Simulation summary

With MACE-MPA-0 (machine-learned potential), we obtain for Mg2Pb3S3Se2 (Imm2, orthorhombic) a heat of formation of -0.79 eV atom⁻¹.

With hybrid DFT (HSE06), we obtain for V2NbIr3 (P4/mmm, tetragonal) a density of states N(E) averaged over approximately E_F ± 0.2 eV of 0.813 states/eV per atom, an isotropic shear modulus μ (Hill approximation) of 121.8 GPa, a Young's modulus (Voigt–Reuss–Hill average) of 322.1 GPa, a c11 of 466.3 GPa, a c12 of 195.7 GPa and a c13 of 228.3 GPa.

With DFT (LDA), we obtain for vacancy-ordered double perovskite Rb2SeBr6 (Fm-3m) (+2.4% uniaxial strain along [111]) (remark: doubtful) an orientationally averaged effective hole mass (harmonic average) of 1.177 mₑ.

Calculations on Mg4NiRhPd2Sb4 (I222, orthorhombic) with HISS yield a density of states N(E) averaged over approximately E_F ± 0.4 eV of 0.344 states/eV per atom.

With DFT (LDA), we obtain for TaFeGa5 (P4/mmm, tetragonal) (under biaxial strain of -1.5% in the (001) plane) (remark: doubtful: the k-mesh, or the interpolation on it, may be too coarse) a density of states N(E) averaged over approximately E_F ± 0.2 eV of 0.452 states/eV per atom.

Calculations on In3Al2GaN5As (Cm, monoclinic) (-1.5% axial strain in the [010] direction) with hybrid DFT (HSE06) yield a density of states N(E) averaged over approximately E_F ± 0.4 eV of 0.052 states/eV per atom.

Calculations on SrHOBr (P6_3mc, hexagonal) with DFT-PBEsol yield a calculated direct gap E_g,dir of 4.373 eV.

With EAM (force field), we obtain for FeNiAl2 (P4/mmm, tetragonal) a c44 of 65.63 GPa, a ν_H of 0.329, a longitudinal sound speed in the polycrystalline material of 5.081 km s⁻¹, a S-wave velocity of the polycrystalline material of 2.563 km s⁻¹ and a Debye temperature from elastic wave velocities of 360.8 K.

With DFT-PBEsol, we obtain for Sc3YSe3S3 (R3, rhombohedral) a volume per atom of 23.0 Å^3/atom.

Calculations on SrAg2C2O6 (P-3, trigonal) with DFT (r2SCAN) yield a calculated band gap of 2.69 eV.

With DFT (r2SCAN), we obtain for La3In3Si (Imm2) (remark: doubtful: the average over energy may be far from the value at the Fermi level itself, and can even change the other way) a density of states N(E) averaged over approximately E_F ± 0.2 eV of 0.739 states/eV per atom.

With DD-r²SCANH, we obtain for KGaSiS4 (I-4, tetragonal) a calculated band gap of 5.04 eV.

Experimentally, unstrained Cu2ZnSiTe4 (tetragonal, I-42m) has a band gap of 1.47 eV. Calculations on stannite Cu2ZnSiTe4 (+1.5% axial strain in the [110] direction) with hybrid DFT (HSE06) yield a calculated band gap of 1.01 eV.

With M11, we obtain for Cd5Be3S7Te (Cm, monoclinic) a calculated band gap of 7.01 eV.

With DFT (r2SCAN), we obtain for BaAg2MnS4 (I222) a total magnetic moment per atom of 0.40 Bohr magnetons per atom.

With DFT (r2SCAN), we obtain for Ti4AgAl5 (P4/mmm, tetragonal) (+0.8% axial strain in the [001] direction) an average strain perpendicular to the loading direction of -0.252 %.